DFT results

Crystal, Space group, Theory, Remark, Result, experiment
K3HgZn2Sb3, Cmcm, HSE06, -, calculated E_g (direct) 0.86 eV, -
AgAuTe2, P-3m1, r2SCAN+rVV10, -, width of the photon-energy range with indefinite permittivity 0.00 eV; chroma in the L*a*b* color space 3; L* colour parameter 76; CIE a* 0.00; b* component in CIE L*a*b* color space 3; smallest principal plasma frequency ħω_p 5.31 eV, -
K3LiAu2P2, C2/m, r2SCAN+rVV10, -, ρ_calc 4.76 g/cm3; decomposition energy ΔE_d (compound minus competing phases) 1 meV per atom; E_coh 2.99 eV per atom, -
Ba2SrSc2O6, I4/mmm, r²SCAN, -, net spin moment 0.00 μB/atom, -
LiGaTeS, Pna21, r²SCAN, -, ρ_calc 3.94 g/cm3; decomposition energy ΔE_d (compound minus competing phases) 19 meV per atom; E_coh 3.36 eV per atom, -
β-BiI, -, r2SCAN+rVV10, -, formation enthalpy -0.33 eV per atom, formation enthalpy -13.33 kcal/mol (298 K)
LiRhH2, P4/mmm, r²SCAN, -, net spin moment 0.00 μB/atom, -
LiBaInAs2, P2/m, HSE06, -, formation enthalpy -0.91 eV per atom, -
ferroelectric NaNO2, -, r²SCAN, -, max. k_t² 1.1 %; maximum longitudinal piezoelectric strain coefficient 8.9 pC/N; maximum longitudinal piezoelectric constant e_33 0.11 C/m2; largest g_33 over all crystal orientations 248.8 mV m/N; hydrostatic piezoelectric charge coefficient 1.9 pC/N; maximum shear piezoelectric coefficient 21.9 pC/N, -
Ba2GePoO6, Fm-3m, HSE06, -, calculated band gap E_g 2.61 eV, -
AuAlS2, R-3m, r2SCAN+rVV10, -, calculated band gap E_g 1.92 eV, -
Na2Sb(AsF6)F6, P312, r²SCAN, without LO-TO splitting, ω_max(Γ) 726 cm⁻¹, -
HfSn2O4, P21/c, r²SCAN, -, net spin moment 0.00 μB/atom, -
HfGeTe4, Cmc21, "an independent-particle absorption spectrum (r2SCAN+rVV10, shifted to G0W0's gap)", -, optical absorption coefficient α at 1064 nm 0.87 per μm; birefringence value (Δn) at λ = 1064 nm 0.786; refractive index at a wavelength of 1064 nm 3.98; calculated energy of the absorption threshold above the fundamental gap 0.36 eV, -
RbK2Te3, Cmcm, "r2SCAN+rVV10, for the best-conducting or the mean polarisation", -, threshold energy for interband transitions to give ε″ = 1 (most conductive or averaged polarisation) 0.84 eV; lowest plasmon resonance energy (max-conductivity or avg. polarization) 4.17 eV, -
Hg4SiO4, I41/a, r²SCAN, -, average electron effective mass 0.38 m0, -
TaIrZn, Cmcm, PBEsol, -, ρ_calc 15.71 g/cm3; DOS at E_F 0.45 per eV per atom, -
Ba5Zr2O9, P2/c, r²SCAN, -, B 90 GPa; shear elastic modulus 31 GPa; Young's modulus (Y) 83 GPa, -
KHCl2, I4/mcm, r2SCAN+rVV10, -, calculated band gap E_g 6.33 eV, -
ZrCuSiAs, P4/nmm, "phonons alone in r2SCAN, at 300 K", -, r2SCAN electron mean free path at 300 K 18.5 nm, -
NaY3SiS7, P63, "r2SCAN with independent particles and HSE06's gap, at 589 nm", -, birefringence at 589 nm (if below the direct band gap) 0.022; n at 589 nm (for ħω < direct E_g) 2.59, -
PdPtP4, P2/m, r2SCAN+rVV10, -, ρ_calc 7.36 g/cm3; decomposition energy ΔE_d (compound minus competing phases) 64 meV per atom; E_coh 4.71 eV per atom; DOS at E_F 0.05 per eV per atom, -
TcBe2, Fd-3m, anisotropic Eliashberg theory in PBEsol, -, critical temperature within the anisotropic Migdal–Eliashberg formalism 1.3 K, -
YPt2B, P6222, r²SCAN, -, flat-surface absorptance averaged over the solar spectrum 47 %; localized surface plasmon resonance quality factor −ε_1/ε_2 at 633 nm 0.00; R(633 nm) 51 %; visible light transmission (VLT) at 10 nm film thickness 26 %; polarization-dependent reflectance difference (633 nm) 1 points, -